Calculated properties

monoclinic SrMo2O12As2 (space group No. 14) / r²SCAN shifted to the HSE06 gap / lowest photon energy with direct absorption coefficient α_dir ≥ 1 μm⁻¹: 4.49 eV / calculated absorption onset relative to the band gap: 0.15 eV / lowest photon energy with direct absorption coefficient α_dir ≥ 10 μm⁻¹: 4.84 eV / linear absorption coefficient (direct transitions, 589 nm): 0.00 per μm / ideal solar conversion efficiency of a 0.5 micron thick PV cell without phonon-assisted absorption: 0.0 %
tetragonal potassium platinum boride KPt4B4 (space group No. 87) / r²SCAN / unscreened Drude plasma energy: 3.89 eV / minimum unscreened plasma energy over polarizations: 3.55 eV / lowest volume plasmon energy E_p: 16.36 eV / solar absorptance of an opaque sample: 46 % / VLT (10 nm film): 26 % / width of the hyperbolic frequency range: 0.00 eV
Ca4MnFe3O10 (space group P21/c) / HSE / calculated electronic band gap: 2.65 eV
Nd2W3O12 (space group C2/c) / r²SCAN shifted to the HSE06 gap / long-wavelength refractive index: 1.99 / ε_inf: 3.97 / RI at 589 nm: 2.03 / long-wavelength birefringence: 0.057 / refractive-index anisotropy at 589 nm: 0.062 / ν_d: 35
orthorhombic La-Ag-Al compound La11Ag4Al9 (space group No. 65) / r²SCAN / number of electrons in occupied 3p states per Al atom: 2.1 / occupied Al 3p band center relative to the Fermi level: -1.61 eV
orthorhombic calcium iron indium oxide CaFeInO4 (space group No. 63) / HSE / calculated electronic band gap: 3.14 eV
triclinic strontium chromium plutonium oxide Sr2CrPuO6 (space group No. 2) / HSE / calculated electronic band gap: 2.52 eV
monoclinic barium lanthanum uranium nitride Ba3La2UN6 (space group No. 12) / HSE / calculated direct band gap: 1.13 eV / calculated E_gap with SO coupling: 1.00 eV / calculated SOC-corrected minimum direct gap: 1.00 eV